* Ga3SrBa in Cmcm: DFT-r2SCAN elastic constant (C44) 15.4 GPa, elastic constant (C55) 24.2 GPa, elastic constant (C66) 20.3 GPa